Simulation summary

## zinc telluride (#216), under (111)[-1-12] shear, all other stress components relaxed
DFT (r2SCAN) results
strain normal to the plane (at 21% shear strain): 1.4 %
strain normal to the plane (at 24.5% shear strain): 2.1 %
strain normal to the plane (at 28% shear strain): 2.9 %
strain normal to the plane (at 31.5% shear strain): 4.0 %
strain normal to the plane (at 33.2% shear strain): 4.6 %
strain normal to the plane (at 35% shear strain): 5.8 %

## AlAs (F-43m), in shear on (110) along [1-10], other stresses relaxed
DFT (r2SCAN) results
strain normal to the plane (at 42% shear strain): -9.2 %
strain normal to the plane (at 45.5% shear strain): -10.5 %
strain normal to the plane (at 49% shear strain): -11.8 %
strain normal to the plane (at 52.5% shear strain): -13.0 %

## silicon (#227), ordered alloy with selenium at a site fraction x = 1/16 on the silicon sublattice, cell formula Si15Se, SG R3m, charge 0, shear plane (111), shear direction [11-2], other σij = 0
DFT (r2SCAN) results
remark: the cell distorts with no load, and only one orientation of that was followed; a metastable form, as the cell has a lower one with no load
strain normal to the plane (at 11.8% shear strain): 0.1 %

## zinc sulphide (#216), under (111)[11-2] shear, all other stress components relaxed
DFT (r2SCAN) results
strain normal to the plane (at 42% shear strain): -2.5 %
strain normal to the plane (at 45.5% shear strain): -2.7 %
strain normal to the plane (at 49% shear strain): -3.0 %
strain normal to the plane (at 52.5% shear strain): -3.2 %
strain normal to the plane (at 56% shear strain): -3.4 %
strain normal to the plane (at 59.5% shear strain): -3.7 %

## LiF (Fm-3m), in shear on (111) along [11-2], other stresses relaxed
DFT (r2SCAN) results
strain normal to the plane (at 1.4% shear strain): 0.0 %
strain normal to the plane (at 3.5% shear strain): 0.1 %
strain normal to the plane (at 7% shear strain): 0.4 %
strain normal to the plane (at 10.5% shear strain): 1.0 %
strain normal to the plane (at 14% shear strain): 1.7 %
strain normal to the plane (at 17.5% shear strain): 2.5 %

## copper dialuminide (#140), C16-type structure, fully relaxed shear deformation in the (110)[001] system
DFT (r2SCAN) results
remark: the structure may change to another form before the highest stress; past the first instability in r2SCAN
strain normal to the plane (at 25.4% shear strain): 5.2 %
strain normal to the plane (at 26.2% shear strain): 5.5 %
strain normal to the plane (at 28% shear strain): 6.1 %
strain normal to the plane (at 31.5% shear strain): 7.4 %
strain normal to the plane (at 35% shear strain): 9.0 %
strain normal to the plane (at 36.8% shear strain): 9.8 %

## boron nitride (#186), wurtzite, (0001)[2-1-10] shear, all other stress components relaxed
DFT (r2SCAN) results
strain normal to the plane (at 1.4% shear strain): 0.0 %
strain normal to the plane (at 3.5% shear strain): 0.0 %
strain normal to the plane (at 7% shear strain): 0.1 %
strain normal to the plane (at 10.5% shear strain): 0.3 %
strain normal to the plane (at 14% shear strain): 0.5 %
strain normal to the plane (at 17.5% shear strain): 0.8 %

## zinc(II) oxide (#186), wurtzite phase, (10-10) biaxial tension, equal in-plane strains, zero stress normal to the plane
DFT (r2SCAN) results
strain normal to the plane (at 12% biaxial strain): -12.0 %

## WC (P-6m2), WC-type structure, in shear on (10-11) along [-12-10], other stresses relaxed
DFT (r2SCAN) results
strain normal to the plane (at 1.4% shear strain): 0.0 %
strain normal to the plane (at 3.5% shear strain): 0.1 %
strain normal to the plane (at 7% shear strain): 0.3 %
strain normal to the plane (at 10.5% shear strain): 0.7 %
strain normal to the plane (at 14% shear strain): 1.3 %
strain normal to the plane (at 17.5% shear strain): 1.9 %

## germanium (#227), ordered alloy with titanium at a site fraction x = 1/16 on the germanium sublattice, cell formula Ge15Ti, SG F-43m, charge 0, shear plane (111), shear direction [11-2], other σij = 0
DFT (r2SCAN) results
strain normal to the plane (at 1.4% shear strain): 0.0 %
strain normal to the plane (at 3.5% shear strain): 0.0 %
strain normal to the plane (at 7% shear strain): 0.0 %
strain normal to the plane (at 10.5% shear strain): 0.1 %
strain normal to the plane (at 14% shear strain): 0.2 %
strain normal to the plane (at 17.5% shear strain): 0.2 %

## niobium mononitride (#225), under (111)[-1-12] shear, all other stress components relaxed
DFT (r2SCAN) results
remark: in r2SCAN the structure is unstable, or nearly so, even before it's strained
strain normal to the plane (at 1.4% shear strain): 0.0 %
strain normal to the plane (at 3.5% shear strain): 0.2 %
strain normal to the plane (at 7% shear strain): 0.8 %
strain normal to the plane (at 10.5% shear strain): 1.7 %
strain normal to the plane (at 14% shear strain): 3.5 %
strain normal to the plane (at 17.5% shear strain): 6.2 %

## silicon dioxide (#92), α-cristobalite, shear on (001) along [010], other stresses relaxed
DFT (r2SCAN) results
strain normal to the plane (at 1.4% shear strain): 0.0 %
strain normal to the plane (at 2.4% shear strain): 0.0 %
strain normal to the plane (at 3% shear strain): 0.0 %
strain normal to the plane (at 3.5% shear strain): 0.0 %
strain normal to the plane (at 4.4% shear strain): 0.0 %
strain normal to the plane (at 5.2% shear strain): 0.0 %

## cadmium sulphide (#216), under (111)[1-10] shear, all other stress components relaxed
DFT (r2SCAN) results
strain normal to the plane (at 38.5% shear strain): -3.6 %

## gallium antimonide (#216), stretched equally in all directions within (110), thickness unconstrained
DFT (r2SCAN) results
strain normal to the plane (at 12% biaxial strain): -3.8 %
strain normal to the plane (at 14% biaxial strain): -4.3 %
strain normal to the plane (at 16% biaxial strain): -5.0 %
strain normal to the plane (at 18% biaxial strain): -5.8 %

## AuAl2 (Fm-3m), fluorite-type structure, in shear on (001) along [110], other stresses relaxed
DFT (r2SCAN) results
remark: past the first instability in r2SCAN
strain normal to the plane (at 14% shear strain): -1.5 %
strain normal to the plane (at 17.5% shear strain): -2.2 %
strain normal to the plane (at 21% shear strain): -2.7 %
strain normal to the plane (at 22.8% shear strain): -2.9 %
strain normal to the plane (at 24.5% shear strain): -3.0 %
strain normal to the plane (at 26.2% shear strain): -3.3 %

## SiC (F-43m), in shear on (001) along [110], other stresses relaxed
DFT (r2SCAN) results
strain normal to the plane (at 21% shear strain): 4.1 %
strain normal to the plane (at 24.5% shear strain): 5.3 %
strain normal to the plane (at 28% shear strain): 6.8 %
strain normal to the plane (at 28.5% shear strain): 7.1 %
strain normal to the plane (at 28.9% shear strain): 7.3 %